First-principles data

tantalum hemicarbide (P-3m1, trigonal), O trapped at a vacancy of Ta, O surrounded by 5 Ta and 1 C, with matrix C pushed off the regular sites
functional: PBEsol on rescaled r²SCAN geometries
remark: not checked against measurements
interstitial O–vacancy binding energy without zero-point correction (positive = attractive): 1.54 eV
zero-point-corrected vacancy binding energy E_bind of interstitial O (ZPE from r2SCAN, positive when binding is favorable): 1.54 eV

TiRu (Pm-3m, cubic), O trapped at a vacancy of Ti, O surrounded by 1 Ru and 4 Ti, one Ru atom transferred from the Ru to the Ti sublattice
functional: r2SCAN meta-GGA
remark: not checked against measurements
interstitial O–vacancy binding energy without zero-point correction (positive = attractive): 1.23 eV
binding energy Eb between the vacancy and the O interstitial (zero-point vibrations included, positive if binding is favourable): 1.23 eV